compound	symmetry	system	theory	remark	formation energy [eV/atom]	lab value
Ca2ScNbO6	P4/mmm	-	vdW-DF-cx	doubtful: it includes the strain energy of another functional's geometry	-3.28	-
InBi₂Sb₃Te₉	-	two-dimensional crystal	r²SCAN+rVV10	doubtful: it includes the strain energy of another functional's geometry	-0.15	-
monoclinic ordered ZnSe₀.₄Te₀.₆	No. 12	-	GGA-PBE	-	-0.25	-
CuGe2SnTe5	P3m1	-	rev-vdW-DF2	-	-0.07	-
orthorhombic TaOSe	No. 31	-	GGA-PBE	-	-1.41	-
tetragonal Zn₃Pb₃S₂Se₄	No. 99	-	r²SCAN	-	-0.50	-
K2AgCoF6	Fm-3m	-	r²SCAN	doubtful: it includes the strain energy of another functional's geometry	-2.36	-
monoclinic Ti₂ZrHfO₈	No. 12	-	TPSS	doubtful: it includes the strain energy of another functional's geometry	-3.26	-
hexagonal CuBr	No. 186	-	LDA	doubtful: it includes the strain energy of another functional's geometry	-0.43	CuBr (F-43m): formation enthalpy = -104.3 kJ/mol (298 K)
CsSnBrI2 perovskite	P4/mmm	-	GGA-PBEsol	-	-1.20	-
rhombohedral In₃Au₂Sb	No. 160	-	PET-OMAD-S (machine-learned potential)	-	-0.17	-
rhombohedral Sn₂Au₃Pd₃	No. 166	-	GGA-PBE	-	-0.25	-
Mn6Mg2CN	P4/mmm	-	GGA-PBE	-	-0.09	-
Al4C2Ge	R3m	-	r²SCAN+rVV10	doubtful: it includes the strain energy of another functional's geometry	0.09	-
Ge2SiN4	Cc	-	GGA-PBEsol	doubtful	-0.49	-
rhombohedral SnZrPb₂O₆	No. 160	-	GGA-PBEsol	-	-2.05	-
trigonal AlBSb₂	No. 164	-	PBE+D3(BJ)	-	0.37	-
Hg6S5Se	P3m1	-	LDA	-	-0.26	-
cubic GaSb	No. 205	-	GGA-PBEsol	-	-0.05	GaSb (F-43m): formation enthalpy = -41.8 kJ/mol (298 K)
orthorhombic Ge₇C	No. 38	-	GGA-PBEsol	-	0.40	-
tetragonal TiHfPb₂O₆	No. 99	-	PW91	doubtful: it includes the strain energy of another functional's geometry	-2.44	-
Al3Ti3C4	P3m1	-	GGA-PBEsol	-	-0.23	-
cubic Ru₂Zn₃	No. 213	-	LDA	doubtful: it includes the strain energy of another functional's geometry	-0.06	-
In5AlSb4As2	Cm	-	GGA-PBEsol	-	-0.11	-
monoclinic NiCo₃Fe₂	No. 8	-	RPBE	doubtful: it includes the strain energy of another functional's geometry	0.01	-
monoclinic CuMg₃O₄	No. 12	-	GGA-PBE	-	-2.12	-
monoclinic ordered Al₀.₅In₀.₅N	No. 8	-	GGA-PBE	doubtful: it includes the strain energy of another functional's geometry	-0.26	-
AlLiCl₄	-	two-dimensional crystal	PBE+D3(BJ)+SOC	doubtful: it includes the strain energy of another functional's geometry	-1.69	-
Hg5MnSe2Te4	Cm	-	LDA	doubtful: it includes the strain energy of another functional's geometry	-0.07	-
tetragonal SnIn₂Ag₃	No. 123	-	GGA-PBEsol	-	0.02	-
trigonal Al₃SbAs₂	No. 156	-	r²SCAN	doubtful: it includes the strain energy of another functional's geometry	-0.48	-
monoclinic Al₂InSc₃N₆	No. 5	-	rSCAN	doubtful: it includes the strain energy of another functional's geometry	-1.45	-